First-principles data

We ran ωB97M-V/SMD//B3LYP-D4 on the aqueous cleavage of the Sn-O bond of Sn(OH)-OSnOH (a cluster model of SnO) by HCl (3 further explicit waters, etchant at 1 mol/L, its parts already together, a path on which the metal first binds the new group) (remark: this method missed its lab check; no saddle was found, so a constrained structure stands in for it; includes the metal's uptake of water; the metal may hold too few waters; forms with a further bridge, which can be much lower, were left out) and found that its electronic energy of the tin–oxygen bond cleavage transition state (TS2) referenced to the infinitely separated reactants is -154.1 kJ mol⁻¹.
We ran HSE06 hybrid DFT on the Ga–Ga complex (GaZr–GaZr) in monoclinic zirconium(IV) oxide in P21/c, monoclinic (charge -1, spin 1/2, about C1 symmetry, nucleus: O with 1 Ga at 1.98 Å and 1 Zr at 2.20 Å, with the most spin) (remark: this charge is never the stable one) and found that its smallest-magnitude principal value of the ¹⁷O hyperfine tensor is 71.7 MHz, its oxygen-17 hyperfine interaction tensor eigenvalue with the middle absolute value is 72.7 MHz, its oxygen-17 hyperfine interaction tensor eigenvalue farthest from zero is -295 MHz and its core contribution to the ¹⁷O Fermi contact term is 105 MHz.
We ran PBEsol ΔSCF on r2SCAN+rVV10 geometries on an N atom (bonded to N and O) of intact adsorbed N2O on clean AlN(10-10) (θ = 1.08 nm⁻²) (remark: not checked against measurements; less sure, as electrons probably drifted into a level that the hole pulls down) and found that its core-level N 1s binding-energy shift (relative to N bonded to N and O in gaseous N2O) is -6.83 eV.
We ran rev-vdW-DF2 on the band of the Hf-O stretch of OH bonded to Hf (one mode per cell) at the reacting site after the step Hf-O-H* + ZnEt2 → Hf-O-ZnEt* + C2H6 (earlier: HfCl4 binds at O-H and loses Cl as HCl, then H2O replaces the grafted group's Cl with OH, releasing HCl (three times)) on α-cristobalite SiO2(101) with a single-silanol density of 4.9 nm⁻² (slab model with a cell area of 1.6 nm²) (remark: not checked against measurements; the product may have lower forms; less sure, as it couples to atoms that were held) and found that its IR intensity per cell with the field normal to the surface is 3.8 km/mol.
When the recoil ejection of MoBr from the surface of pristine Mo(110) after an uptake of 4.8 Br atoms nm⁻² (kick along the outward normal to the group MoBr as a whole with ligands that it shared with its neighbours, which has 10 Mo-Mo and 2 Br-Mo bonds to the surface and whose Mo lies 2.13 Å below the highest atom, 0.84 nm² cell at 0 K) is calculated with r2SCAN molecular dynamics (remark: not checked against measurements), the estimated outward kinetic energy of the ejected MoBr after a recoil of 9.63 eV is 0.01 eV, the estimated outward kinetic energy of the ejected MoBr after a recoil of 10.16 eV is 0.49 eV and the estimated outward kinetic energy of the ejected MoBr after a recoil of 12.1 eV is 2.62 eV.
We ran PBEsol ΔSCF on r2SCAN+rVV10 geometries on a Zr atom (in Cl3Zr; bonded to 3 Cl, and to 2 F and O of the surface) of reacted ZrCl4 (split into Cl3F2Zr (with F2 from the slab, on O and Zn) and Cl (on Zn)) on fluorinated wurtzite ZnO(10-10), with 11.9 F per nm² (coverage 0.75 per nm²) (remark: not checked against measurements; the surface is metastable, as it has a lower form; other products may be lower; less sure, as electrons probably drifted into a level that the hole pulls down; less sure for a transition metal in a compound) and found that its Zr 3d5/2 XPS peak shift in binding energy, referenced to Zr with 4 bonded Cl neighbours in ZrCl4 vapour is -0.04 eV.
When Zr diffusion along the Σ5 (210)[001] symmetric tilt grain boundary in fcc Cu is calculated with RPBE (remark: the same calculation in r2SCAN missed its lab check; may depend on the cell's width), the Zr_Cu–V_Cu pair migration barrier along [1-20] is 1.75 eV and the activation energy for migration of the Zr interstitial or interstitialcy along [001] is 1.30 eV.
When the gas-phase reaction MoCl5 + SiH3OH → Mo(OSiH3)Cl4 + HCl (second reactant: a molecular model of a lone silanol, in its smallest model; surface modeled: silica) is calculated with ωB97X-D3(BJ), the d(Mo–O) of the new bond in the first product is 1.77 Å, the Mayer bond order between the newly bonded Mo and O atoms in the first product is 1.13, the partial atomic charge (Hirshfeld) on Mo in product 1 is 0.74 e, the r(H–Cl) for the bond formed in the second product is 1.28 Å and the Mayer bond order of the new H-Cl bond in the second product is 0.99.
When the Mg–vacancy complex (MgSi–VSi) in 4H-carborundum (both defects at cubic (k) sites of the Si sublattice, net magnetic moment 1 μB when the charge is +1 and 0 μB when it is 0) is calculated with HSE06 hybrid DFT (remark: the spin is unsure; may be a broken-symmetry spin state; the same atoms are lower as another defect), the (+/0) defect level above the top of the valence band is 0.33 eV and the (+/0) defect level below the bottom of the conduction band is 2.81 eV.
We ran r2SCAN meta-GGA on vacancy-type Frank partial with interstitial K at its core, in elemental silicon (Si) in Fd-3m, cubic (Burgers vector 1/3⟨111⟩, line along ⟨110⟩, fault plane (111), core structure: 5/7 ring, with every atom fourfold, one defect per 15.4 Å of line) (remark: not checked against measurements) and found that its charge transition level ε(+1/-1) in the bulk, relative to the VBM is 0.56 eV.
When N2H4 adsorbed on Ru(10-15) precovered with 2.2 tmm per nm² (1.35 nm² cell, tmm: trimethylenemethane) is calculated with rev-vdW-DF2 (remark: the layer rearranges into a lower form than its reference; the layer has a lower arrangement that the search missed; the search may have missed a lower arrangement of the layer), the net atoms-in-molecules (AIM) charge of the adsorbate is 0.15 e, the adsorption-induced work function change is -0.61 eV and the wavenumber of the stiffest harmonic adsorbate mode is 3408 1/cm.
We ran PBEsol ΔSCF on r2SCAN+rVV10 geometries on an Al atom (bonded to 3 C, and to O of the surface) of intact adsorbed AlEt3 on bare monoclinic HfO2(001) (coverage 0.95 per nm²) (remark: not checked against measurements; the surface is metastable, as it has a lower form; at best metastable, as a reacted form is lower) and found that its Al 2p3/2 core-level shift relative to Al bonded to 3 C in gas-phase AlEt3 is -0.91 eV.
We ran r2SCAN meta-GGA on C substituting for Al (CAl) in corundum (aluminum(III) oxide) (M_tot = 2 μ_B at q = +3, M_tot = 1 μ_B at q = +2) (remark: one charge would lose its carrier to a band; from an extrapolated curve; such barriers missed their lab check, and real ones can be far lower) and found that its ΔEb for h⁺ capture (Marcus), initial charge state +2 is 0.38 eV.
We ran r2SCAN with HSE06 band edges on Rh substituting for Te (RhTe) in α-tellurium(IV) oxide (remark: less sure for a partly filled d or f shell; the carriers may be the host's own; a charge may not be stable; the host's gap may be too narrow) and found that its (4+/3+) defect level above the top of the valence band is 0.46 eV and its (4+/3+) defect level below the bottom of the conduction band is 3.71 eV.
When the As–Mn complex (AsN–MnGa) in alpha-gallium mononitride (charge +2, spin 1, about C3v symmetry, nucleus: Ga with 4 N at 1.91 to 2.01 Å, 2.91 Å from the atom with the most spin, mean of 3 alike) is calculated with DD-PBE0 on HSE06 geometries, the ⁶⁹Ga nuclear quadrupole coupling eQV_zz/h is 27.5 MHz and the spin-up minus spin-down electron count in the atom's Voronoi cell is 0.008 electrons.
We ran ωB97M-V/SMD//B3LYP-D4 on the aqueous cleavage of the Ga-As bond of Ga(OH)2(H2O)-AsH2 (a cluster model of GaAs) by OH⁻ (no further explicit waters, etchant at 1 mol/L, hydrolysis) (remark: this method missed its lab check; the metal has fewer neighbors than in many solids, so may react far more easily than its film; the metal may hold too few waters; with so few waters the barrier may be far off; ωB97M-V's barriers on metals are below measured ones) and found that its log₁₀(k_TST/s⁻¹) per bond (25 °C, [etchant] = 1 M) is -3.9.